Calculations on RbCuTe in P4/nmm ((001) in-plane biaxial strain of -0.5%) with DFT-HSE06 yield a calculated electronic band gap of 1.16 eV.
Calculations on In₂SbBi in P4mm with PBE+D3(BJ) yield a density of electronic states g(E) within roughly 0.2 eV on either side of the Fermi level of 0.275 states/eV per atom and an average Fermi velocity of 6.512 10⁵ m/s.
With PET-OMat-S (machine-learned potential), we obtain for LaRuFe2O6 in R3 a mean atomic volume of 12.0 Å^3/atom.
With GLLB-SC, we obtain for ordered GeSe₀.₅Te₀.₅ in Cm ((010) in-plane biaxial strain of -2%) a calculated electronic band gap of 0.58 eV.